1. Fm-3m Pd(111) on Im-3m Cr(111): r²SCAN+rVV10 work of separation per unit area 4.32 J m-2, shortest interfacial contact distance 2.47 angstrom, ΔΦ (film relative to the substrate) 1.59 eV
2. tellurium (10$\bar{1}$0) on an indium vanadate (011) substrate, coincidence cell 2: r²SCAN+rVV10 work of separation per unit area 0.364 J m-2, shortest interfacial contact distance 2.67 angstrom, dipole potential step across the interface -1.48 eV
3. P63mc ZnO(0001)A on P-3m1 SnS2(0001): r²SCAN+rVV10 work of separation per unit area 0.534 J m-2, shortest interfacial contact distance 1.59 angstrom, dipole potential step across the interface -0.665 eV
4. titanium carbide (100) on a Ti$_{2}$Se (100) substrate: r²SCAN+rVV10 work of separation per unit area 2.37 J m-2, shortest interfacial contact distance 2.05 angstrom, ΔΦ (film relative to the substrate) 0.714 eV
5. Fm-3m CaO(100) on P-3m1 La2O2S(0001): r²SCAN+rVV10 work of separation per unit area 1.01 J m-2, shortest interfacial contact distance 2.34 angstrom, dipole potential step across the interface -0.791 eV
6. yttrium fluoride (111) with a zirconium (0001) overlayer: r²SCAN+rVV10 (remark: this method failed a lab check: a work of adhesion's change between two substrates) interface separation energy 1.27 J m-2, metal–substrate work of adhesion W$_{a}$ (not exceeding 2σ_metal) 1.27 J m-2, Young's contact angle 111 °
7. zinc fluoride (110) on a cubic copper(I) iodide (110) substrate: r²SCAN+rVV10 work of separation per unit area 0.217 J m-2, shortest interfacial contact distance 2.44 angstrom, dipole potential step across the interface 0.195 eV
8. P63/mmc TaS2(0001) on Pnma HfSi(001): r²SCAN+rVV10 work of separation per unit area 1.49 J m-2, shortest interfacial contact distance 2.46 angstrom, ΔΦ (film relative to the substrate) 2.32 eV
9. potassium zinc fluoride (100) on an indium phosphide (100) substrate, coincidence cell 2: r²SCAN+rVV10 work of separation per unit area 1.11 J m-2, shortest interfacial contact distance 2.12 angstrom, dipole potential step across the interface 0.0515 eV
10. P42/mnm SnO2(110) on P-4m2 AlInP2(100) [zincblende (110)], fit 3: r²SCAN+rVV10 work of separation per unit area 1.83 J m-2, shortest interfacial contact distance 1.67 angstrom, dipole potential step across the interface 0.810 eV
11. rubidium calcium fluoride (100) on a GeAsSe (001) substrate: r²SCAN+rVV10 work of separation per unit area 0.278 J m-2, shortest interfacial contact distance 2.99 angstrom, dipole potential step across the interface -0.407 eV
12. magnesium (0001) on a lutetium monosulfide (100) substrate: r²SCAN+rVV10 work of separation per unit area 0.899 J m-2, shortest interfacial contact distance 2.85 angstrom, ΔΦ (film relative to the substrate) 1.40 eV
13. ruthenium aluminide (110) on a cubic zinc sulfide (110) substrate: r²SCAN+rVV10 (remark: this method failed a lab check: work of separation) work of separation per unit area 2.02 J m-2
14. molybdenum diselenide (0001) on a rhombohedral alumina (0001) substrate: r²SCAN+rVV10 work of separation per unit area 0.477 J m-2, shortest interfacial contact distance 2.80 angstrom, dipole potential step across the interface -0.379 eV
15. calcium titanate (001) on a copper gallium diselenide (110) substrate: r²SCAN+rVV10 work of separation per unit area 1.08 J m-2, shortest interfacial contact distance 1.90 angstrom, dipole potential step across the interface -1.44 eV
16. Fm-3m Co2MnSi(110) on Pm-3m KZnF3(110): r²SCAN+rVV10 (remark: this method failed a lab check: work of separation) work of separation per unit area 0.815 J m-2
17. zinc fluoride (101) on a ditellurium pentoxide (001) substrate: r²SCAN+rVV10 work of separation per unit area 0.975 J m-2, shortest interfacial contact distance 1.97 angstrom, dipole potential step across the interface 0.403 eV
18. potassium fluoride (100) on a t-HfO$_{2}$ (001) substrate, coincidence cell 3: r²SCAN+rVV10 work of separation per unit area 0.529 J m-2, shortest interfacial contact distance 2.05 angstrom, dipole potential step across the interface -1.56 eV
19. niobium disilicide (10$\bar{1}$0) on a cadmium tin phosphide (110) substrate: r²SCAN+rVV10 (remark: this method failed a lab check: work of separation) work of separation per unit area 1.87 J m-2
20. lanthanum oxysulfide (0001) on a trigonal lanthanum oxide (0001) substrate: r²SCAN+rVV10 work of separation per unit area 1.89 J m-2, shortest interfacial contact distance 2.45 angstrom, dipole potential step across the interface 0.106 eV
21. P63/mmc Zr3Al3C5(0001) on F-43m AlSb(111)A, fit 2: r²SCAN+rVV10 (remark: this method failed a lab check: work of separation) work of separation per unit area 1.52 J m-2
22. sodium bromide (100) on a silver gallium selenide (110) substrate, coincidence cell 2: r²SCAN+rVV10 work of separation per unit area 0.253 J m-2, shortest interfacial contact distance 2.63 angstrom, dipole potential step across the interface -0.895 eV
23. 4H SiC(0001)A on Fm-3m ZrO2(111): r²SCAN+rVV10 work of separation per unit area 3.29 J m-2, shortest interfacial contact distance 1.69 angstrom, dipole potential step across the interface -1.66 eV
24. copper (111) on a body-centered cubic tungsten (111) substrate: r²SCAN+rVV10 work of separation per unit area 3.67 J m-2, shortest interfacial contact distance 2.39 angstrom, ΔΦ (film relative to the substrate) 0.585 eV
25. Pnma GeS(100) on R-3m Sb2Te3(0001): r²SCAN+rVV10 work of separation per unit area 0.332 J m-2, shortest interfacial contact distance 3.58 angstrom, dipole potential step across the interface 0.00449 eV
26. hafnium silicate (110) on a monoclinic zirconia (110) substrate: r²SCAN+rVV10 work of separation per unit area 1.19 J m-2, shortest interfacial contact distance 1.91 angstrom, dipole potential step across the interface 1.43 eV
27. SrMg$_{2}$Bi$_{2}$ (10$\bar{1}$1) on a hexagonal silicon nitride (10$\bar{1}$0) substrate: r²SCAN+rVV10 work of separation per unit area 1.62 J m-2, shortest interfacial contact distance 2.01 angstrom, dipole potential step across the interface -1.12 eV
28. platinum (100) on a zinc oxide (10$\bar{1}$0) substrate: r²SCAN+rVV10 (remark: this method failed a lab check: work of separation) work of separation per unit area 2.14 J m-2
29. platinum (111) on a silver (111) substrate, coincidence cell 2: r²SCAN+rVV10 work of separation per unit area 3.51 J m-2, shortest interfacial contact distance 2.82 angstrom, ΔΦ (film relative to the substrate) 1.25 eV
30. quartz-structured silica (0001) with a platinum (001) overlayer: r²SCAN+rVV10 (remark: this method failed a lab check: a work of adhesion's change between two substrates) interface separation energy 0.380 J m-2, metal–substrate work of adhesion W$_{a}$ (not exceeding 2σ_metal) 0.384 J m-2, Young's contact angle 148 °
31. F-43m CdS(110) on F-43m InAs(110): r²SCAN+rVV10 work of separation per unit area 1.20 J m-2, shortest interfacial contact distance 2.56 angstrom, dipole potential step across the interface 0.251 eV
32. iridium oxide (101) on a Bi$_{2}$TeO$_{6}$ (110) substrate: r²SCAN+rVV10 (remark: this method failed a lab check: work of separation) work of separation per unit area 1.55 J m-2